Simulation summary

At the r2SCAN ΔSCF on r2SCAN+rVV10 geometries level, a Si atom (in Cl5Si2; bonded to 2 Cl and Si, and to Ge of the surface) of reacted Si2Cl6 (split into Cl5Si2 (on Ge) and Cl (on Si)) on uncovered (100) face of Si0.5Ge0.5, reconstructed into asymmetric dimers with primitive (2×2) periodicity (coverage 0.82 per nm²) (remark: not checked against measurements; one random arrangement of the alloy; other products may be lower) shows a core-level Si 2p3/2 binding-energy shift (relative to Si bonded to 3 Cl and Si in gaseous Si2Cl6) of -2.51 eV, an initial-state part of the Si 2p3/2 shift (relative to Si bonded to 3 Cl and Si in gaseous Si2Cl6) of -0.50 eV and a final-state (screening) part of the Si 2p3/2 shift (relative to Si bonded to 3 Cl and Si in gaseous Si2Cl6) of -2.01 eV.
According to PBEsol ΔSCF on r2SCAN+rVV10 geometries, a Si atom (bonded to 3 O and C) of intact adsorbed (3-aminopropyl)triethoxysilane on Ru(0001), with a full layer of H in fcc hollows (coverage 0.63 per nm²) (remark: not checked against measurements; at best metastable, as a reacted form is lower; the hole is probably overscreened in this small cell) has a core-level Si 2p3/2 binding-energy shift (relative to Si bonded to 3 O and C in gaseous APTES, after adding the adsorbate-free surface's work function) of 0.07 eV.
At the PBEsol ΔSCF on r2SCAN+rVV10 geometries level, a Si atom (bonded to 4 C) of intact adsorbed SiMe4 on pristine (0001) facet of β-phase Si3N4 (coverage 0.67 per nm²) (remark: not checked against measurements; the surface is metastable, as it has a lower form; at best metastable, as a reacted form is lower) shows a core-level Si 2p3/2 binding-energy shift (relative to Si bonded to 4 C in gaseous SiMe4) of 0.89 eV.
According to RPBE ΔSCF on r2SCAN+rVV10 geometries, a Si atom (in CH3Cl2Si; bonded to C and 2 Cl, and to Ti of the surface) of reacted SiMeCl3 (split into CH3Cl2Si (on Ti) and Cl (on Ti)) on bare, unpassivated (100) TiN (coverage 0.86 per nm²) (remark: not checked against measurements; other products may be lower) has a core-level Si 2p3/2 binding-energy shift (relative to Si bonded to C and 3 Cl in gaseous SiMeCl3, after adding the adsorbate-free surface's work function) of -5.17 eV.
According to PBEsol ΔSCF on r2SCAN+rVV10 geometries, a Si atom (in C8H21N2Si; bonded to H and 2 N, and to O and Cu of the surface) of reacted SiH2(NEt2)2 (split into C8H21N2Si (on Cu and O) and H (on Cu)) on bare, unpassivated (111) Cu2O (coverage 0.81 per nm²) (remark: not checked against measurements; another termination may be more stable; the surface is metastable, as it has a lower form; includes a rearrangement of the slab; other products may be lower) has a core-level Si 2p3/2 binding-energy shift (relative to Si bonded to 2 H and 2 N in gaseous SiH2(NEt2)2) of 0.66 eV.
At the RPBE ΔSCF on r2SCAN+rVV10 geometries level, a Si atom (bonded to 2 N and 2 C) of intact adsorbed SiMe2(NMe2)2 on pristine Al(111) (coverage 0.91 per nm²) (remark: not checked against measurements; the hole is probably overscreened in this small cell) shows a core-level Si 2p3/2 binding-energy shift (relative to Si bonded to 2 N and 2 C in gaseous SiMe2(NMe2)2, after adding the adsorbate-free surface's work function) of 0.28 eV.
At the HSE06 ΔSCF on r2SCAN+rVV10 geometries level, a Si atom (in SiH3; bonded to 3 H, and to O of the surface) of the adsorbed product of the step O-H* + SiH3(NiPr2) → O-SiH3* + HNiPr2 on hydroxylated hexagonal La2O3(0001) (10.0 OH/nm²) (coverage 0.83 per nm²) (remark: not checked against measurements; one of several forms of this termination; the surface is metastable, as it has a lower form; the product may have lower forms; a little less sure, as it converged slowly) shows a core-level Si 2p3/2 binding-energy shift (relative to Si bonded to 3 H and N in gaseous SiH3(NiPr2)) of -1.26 eV.
According to HSE06 ΔSCF on r2SCAN+rVV10 geometries, a Si atom (bonded to 2 H and 2 I) of intact adsorbed SiH2I2 on amorphous Al2O3 with 7.2 F per nm² (coverage 0.90 per nm²) (remark: not checked against measurements; one small patch, and a learned potential made the glass; the surface is metastable, as it has a lower form) has a core-level Si 2p3/2 binding-energy shift (relative to Si bonded to 2 H and 2 I in gaseous SiH2I2) of 0.11 eV.
According to HSE06 ΔSCF on r2SCAN+rVV10 geometries, a Si atom (bonded to 2 H and N, and to 2 O of the surface) of intact adsorbed SiH3(NMe2) on hydroxylated monoclinic HfO2 (-111) facet with 2.3 terminal OH and 2.3 μ-OH groups per nm² (coverage 0.76 per nm²) (remark: not checked against measurements) has a core-level Si 2p3/2 binding-energy shift (relative to Si bonded to 3 H and N in gaseous SiH3(NMe2)) of -0.41 eV.
At the PBEsol ΔSCF on r2SCAN+rVV10 geometries level, a Si atom (in C6H18N3Si; bonded to 3 N, and to Pt of the surface) of reacted SiH(NMe2)3 (split into C6H18N3Si (on Pt) and H (on Pt)) on bare Pt(111) (coverage 0.94 per nm²) (remark: not checked against measurements; other products may be lower) shows a core-level Si 2p3/2 binding-energy shift (relative to Si bonded to H and 3 N in gaseous SiH(NMe2)3, after adding the adsorbate-free surface's work function) of 0.74 eV.